Computed values

Compound & Symmetry & Case & Method & Remark & Result & experimental value \\
\hline
InGaS2 & - & sheet & DFT (LDA) & - & E_vac − E_CBM 4.40 eV & - \\
HfZr4Ti3Si8 & Pm, no. 6 & +1.5% biaxial strain in the (001) plane & DFT-PBE & - & DOS near EF (about ±0.4 eV) 0.383 states/eV per atom; ΔE vs. the undeformed cell 6.651 meV per atom; average of the two in-plane principal stresses (tension taken as positive) 4.199 GPa & - \\
Ga2AlAs3 & P3m1, no. 156 & - & WC & - & electron effective mass 0.04 m_0 & - \\
In2AlAs3 & I-4m2, no. 119 & on the lattice of In2AlP3 & PET-MAD-S 1.6 (machine-learned potential) & - & Hill shear modulus 28.27 GPa; Young's modulus E in the Hill approximation 76.99 GPa; C11 137.6 GPa; C12 59.45 GPa; C13 81.54 GPa; C33 115.6 GPa & - \\
CrTaS4 & Cmmm, no. 65 & -1.5% uniaxial strain along [010] & MACE-MPA-0 (machine-learned potential) & - & ΔE vs. the undeformed cell 1.957 meV per atom; axial stress under uniaxial loading (tensile positive) -2.237 GPa & - \\
cubic zinc sulfide & - & - & B3LYP & - & computed minimum direct band gap 3.626 eV & band gap 3.84 eV (β, zincblende) \\
TaNb2AsO10 & Pm, no. 6 & - & DFT-r2SCAN & doubtful & hole effective mass (harmonic mean over directions) 8.932 m_0 & - \\
PZT 50/50 & Pmm2, no. 25 & - & vdW-DF-cx & doubtful & electron effective mass 0.93 m_0 & - \\
Zn2PbSb & Pm, no. 6 & - & MACE-MPA-0 (machine-learned potential) & doubtful & formation energy from the elements 0.11 eV/atom & - \\
Zn2SSe & Pmn21 & +1.6% biaxial strain in the (010) plane, other dimensions held & DFT-PBEsol & - & lowest optical phonon frequency at Γ (imaginary shown as negative) 58.35 cm-1 & - \\
ordered GeS1.5Te0.5 & P3m1, no. 156 & - & optB88-vdW & - & DOS near EF (about ±0.2 eV) 0.400 states/eV per atom & - \\
ZrPtSe4 & P2/c, no. 13 & +1% biaxial strain in the (100) plane & PBE+D3(BJ) & - & lowest optical phonon frequency at Γ (imaginary shown as negative) -45.63 cm-1 & - \\
ST12 carbon & - & - & DFT-r2SCAN & - & B0 412 GPa & C (cubic, Fd-3m): bulk modulus 442 GPa (298 K) \\
Ni3Cu5 & P2/m, no. 10 & +0.75% biaxial strain in the (010) plane & DFT-PBE & - & volume 11.6 Å3/atom & - \\
ZnSn3O4 & P4mm & - & PBE0@PBE & - & computed energy gap 2.16 eV & - \\
Cu2CdSnO4 & P-3m1, no. 164 & -3% uniaxial strain along [1-100] & DFT-PBEsol & - & length of lattice vector a 3.342 Å; lattice parameter c 11.59 Å; mass per unit volume 6.138 g cm⁻³; mean NN distance 1.895 Å; minimum first-shell distance around Sn 2.188 Å; longest Sn–neighbour distance in the first coordination sphere 2.215 Å & - \\
Fe2GaO4 & Imma, no. 74 & -1% biaxial strain in the (100) plane & DFT-PBEsol & - & volume 10.2 Å3/atom & - \\
MoRe3S4Te4 & R3m & - & DFT-PBE & doubtful & DOS near EF (about ±0.4 eV) 0.254 states/eV per atom & - \\
Sb2O3 & P-3m1 & - & DFT-PBE & - & mass per unit volume 6.710 g cm⁻³; mean NN distance 2.284 Å; length of lattice vector a 3.810 Å; lattice parameter c 5.740 Å; average Sb-site bond length (7 nearest neighbors) 2.426 Å & Sb2O3 (valentinite, Pccn): density 5.67 g/cm³ (listed as specific gravity) \\
Fe3Ni3AlSb & Amm2, no. 38 & - & DFT-PBEsol & - & net spin moment 0.78 μB per atom & - \\
SrYMg4 & P63mc & - & PET-OMat-S (machine-learned potential) & - & C44 15.74 GPa; Hill-averaged Poisson ratio 0.284; polycrystalline P-wave velocity 4.538 km s⁻¹; vt (polycrystal) 2.491 km s⁻¹; Debye temperature ΘD from the average sound velocity 271.6 K & - \\
Be3Zn3SSe5 & P3m1, no. 156 & - & RPBE & - & electron effective mass 0.22 m_0 & - \\
cubic aluminum nitride & F-43m, no. 216 & - & DFT (LDA) & - & computed energy gap 3.26 eV & band gap 5.4 eV (zincblende, 0 K) \\
BaCaTi2O6 & Amm2 & -1% biaxial strain in the (001) plane & DFT-PBE & - & electron effective mass 0.78 m_0 & - \\